Simulation summary

Within scalar-relativistic Hartree-Fock, an isolated pair of neutral Li and Ru atoms (lowest electronic state found, relative to the separate atoms) (remark: not checked against measurements) is found to have an energy relative to the separated atoms at R = 0.8 Å of 64.47 eV, an energy relative to the separated atoms at R = 0.9 Å of 40.50 eV, an energy relative to the separated atoms at R = 1 Å of 25.78 eV, an energy relative to the separated atoms at R = 1.1 Å of 16.88 eV, an energy relative to the separated atoms at R = 1.2 Å of 11.50 eV and an energy relative to the separated atoms at R = 1.3 Å of 7.866 eV.
Within ωB97X-D3(BJ), gaseous Al(NCO)⁺ (doublet, cation of: (isocyanato)aluminium) is found to have an Al–N interatomic distance of 1.684 Å.
Within DD-PBE0 on HSE06 geometries, an interstitial carbon atom (C_{i}) in beta-Si3N4 (charge 0, spin 1, about Cs symmetry, nucleus: Si with 3 N at 1.72 to 1.73 Å and 1 C at 1.86 Å, 2.55 Å from the atom with the most spin, mean of 2 alike) (remark: the isotropic part lacks core polarization) is found to have an isotropic HFCC of ²⁹Si of -79.4 MHz and an A_dip(²⁹Si) (A∥ = A_iso + 2A_dip) of -4.89 MHz.
Within DFT-r2SCAN, H_i in a-In-Ga-Zn-O (In:Ga:Zn = 4:2:3) (structure 2, 168 atoms per cell, E_F = E_C, μ = ½E(H2)) (remark: a learned potential made the glass; the activation energy is too high, to judge by measurements) is found to have a combined formation (lowest) and long-range migration energy, E_f + E_b, in the +1 charge state of -0.03 eV.
A surface Si atom (bonded to H, 3 Co and 3 Si; level with the adsorbate-free surface's top heavy atom) beside reacted SiH3(NMe2) (split into C2H8NSi (on Co and Si) and H (on Co and Si)) on (111)-oriented CoSi2 with a bare surface ending in the atomic planes Si, Co, Si (θ = 0.91 nm⁻²) was studied in r²SCAN ΔSCF on r²SCAN+rVV10 geometries (remark: its lab check passed, but had no case like this; other products may be lower), where its Fermi-referenced Si 2p3/2 XPS binding energy calibrated to a single measured peak equals 99.11 eV, its ΔE_B(Si 2p3/2) relative to the substrate line equals -0.28 eV, its initial-state contribution to the substrate-referenced silicon 2p3/2 binding-energy shift equals -0.10 eV and its ΔBE_final(Si 2p3/2) vs. substrate peak equals -0.18 eV.
An In atom (bonded to 4 O; to 5 O without the defect; 2.43 Å from the defect) at an O vacancy (charge +2; the missing O was bonded to 3 In; nearest metals In at 2.4 Å, In at 2.6 Å, In at 2.9 Å, Zn at 3.1 Å and In at 4.0 Å) in amorphous InGaZnO4 of low density (4.75 g/cm³) was studied in DFT-r2SCAN (remark: not checked against measurements; a learned potential made the glass; without the cell's charged background, about 0.2 eV higher per unit of positive charge; with the core hole its sign may differ), where its initial-state chemical shift of the In 1s binding energy from its mean in the defect-free film equals 0.57 eV and its initial-state In 1s core-level shift (CLS) from the same atom's binding energy in the pristine structure equals 0.83 eV.
an unsupported (110) slab of rutile TiO2 (space group P42/mnm) containing 4 cation layers (2×1 periodicity, 2 × (oxygen exchanged for NH) on each of the two faces per 38 Å² cell) was studied in r²SCAN+rVV10 (remark: not checked against measurements; sensitive to the arrangement of H; the k-mesh can miss a band edge), where its electron affinity measured from the bulk E_C to the mean of the two surface vacuum levels equals 3.65 eV.
the reaction CHCC* → CCC* + H* on Al/Co-terminated CoAl(110) was studied in harmonic transition-state theory on optB88-vdW//rev-vdW-DF2 (remark: the same calculation in rev-vdW-DF2 missed its lab check on barriers; the program warned about an electronic state), where its log10 of the rate constant of the forward reaction in s⁻¹ at 200 °C equals 6.4, its log10 of the rate constant of the forward reaction in s⁻¹ at 300 °C equals 7.6, its log10 of the rate constant of the forward reaction in s⁻¹ at 400 °C equals 8.5 and its log10(k_rev/s⁻¹) at 300 °C, per site at unit coverages equals 5.9.
The reaction [I]* + HfCl4 → Cl* + [I]HfCl3* at a full inhibitor layer of iodoethane (bound by EtI → C2H5* + I*; 1.7 per nm²), less one molecule per cell, on a-HfO2 with a surface OH coverage of 6.7 per nm² (1.19 nm² supercell, gas pressure 10 Pa) was studied in transition-state theory on rev-vdW-DF2//r²SCAN+rVV10 (remark: not checked against measurements; in the adsorbed product the ligand only bridges to the surface; one patch of a glass that a learned potential made; the product can fall back, so it assumes a further step that takes 1 s; with estimated vibrations), where its base-10 logarithm of the per-site net rate in s⁻¹ at 150 °C, assuming no competing reactions equals -9.1, its base-10 logarithm of the per-site net rate in s⁻¹ at 250 °C, assuming no competing reactions equals -6.2 and its base-10 logarithm of the per-site net rate in s⁻¹ at 350 °C, assuming no competing reactions equals -5.1.
Cu4 cluster adsorbed on clean ZrN(100) (prior to any reaction with the substrate) was studied in DFT-PBEsol (remark: the same calculation in r2SCAN+rVV10 missed its lab check; the flat form isn't level), where its energy of the heaped or upright form less the flat-lying form equals 0.89 eV.
polar o-ZrO2 with 6.25% of the cations replaced by Zn and 3.12% of the O sites left vacant as compensation (zero stress, single Zr30Zn2O62 SQS, lowest-energy unconstrained switching path found, 32 f.u. reversed) was studied in HSE06 on r²SCAN+rVV10 geometries, where its calculated bandgap (at the transition state) equals 5.27 eV.
Within transition-state theory on HSE06-D3(BJ)//r²SCAN+rVV10, the reaction O-SiMe3* + H2O2 → O-SiMe2(OMe)* + H2O (oxidant's insertion; following O-H* + SiMe3(NMe2) → O-SiMe3* + HNMe2; the grafted Si is bonded to one O of the surface) on silanol-terminated SiO2(101) in the α-cristobalite structure, α_OH = 4.9 OH/nm² (single silanols only) (A = 1.63 nm² per surface cell) (remark: not checked against measurements) is found to have a log10 k_ads→TS (k in s⁻¹) at 300 °C of -4.5 and a log10 k_ads→TS (k in s⁻¹) at 400 °C of -2.1.